DFT results

1. N substituting for O, with H added, near the a-SiO$_2$/a-InGaZnO$_4$ interface, at a depth of 6.5 Å in amorphous InGaZnO$_4$ from interface 1: hybrid DFT (HSE06) (remark: one site in one model; the passivant doesn't stay bonded at the defect) net spin moment, q = +5 1 Bohr magnetons, maximum Hirshfeld spin moment on a single atom (N), charge state +5 0.56 Bohr magnetons
2. 4H-SiC in P6$_3$mc, hexagonal, arsenic on the silicon site adjacent to vanadium on the silicon site, 4H polytype, charge 0, spin 1, on the hexagonal site of Si and the quasi-cubic site of Si, about Cs symmetry, nucleus: Si with 4 C at 1.84 to 1.90 Å, 3.09 Å from the atom with the most spin, mean of 2 alike: PBEsol on HSE06 geometries (remark: the isotropic part lacks core polarization) ²⁹Si isotropic hf coupling (A$_{xx}$ + A$_{yy}$ + A$_{zz}$)/3 -19.6 MHz, silicon-29 dipolar hyperfine coupling constant (A∥ − A$_{iso}$)/2 -0.84 MHz
3. Ta-for-Cu substitution at the Σ5 (310)[001] STGB of θ-CuAl$_2$, solute coverage of one atom per 0.91 nm²: RPBE (remark: not checked against measurements; a lower, rearranged form isn't counted; may depend strongly on the coverage) effect of solute on work of separation, per solute atom, Rice-Wang (positive = cohesion-enhancing, negative = embrittling), ground-state solute site on either fracture surface -0.01 eV
4. a-InGaZnO (In:Ga:Zn = 2:1:3), O atom (neighbours Ga at 1.85 Å (which has 4 O), Zn at 2.06 Å (3 O), In at 2.12 Å (5 O), Zn at 2.16 Å (4 O); 2.47 Å from the defect) at an O vacancy (charge 0; the missing O was bonded to 1 Ga and 2 Zn; nearest metals Ga at 1.4 Å, Zn at 1.5 Å, Zn at 2.1 Å, Zn at 3.1 Å and In at 3.5 Å), broadening of 1 eV, energy axis shifted so the ZnO peak matches experiment: r²SCAN with half a core hole (remark: such values missed their lab check; a learned potential made the glass) O K-edge absorption onset at a cross section of 0.25 Mb 531.76 eV, center of gravity of the O K-edge absorption from 528 to 548 eV 538.93 eV, oxygen K-edge absorption peak energy (1st of 3 peaks) 534.8 eV, energy position of oxygen K-edge XANES peak 2 of 3 537.3 eV, photon energy at the 3rd of 3 O K-edge absorption maxima 540.7 eV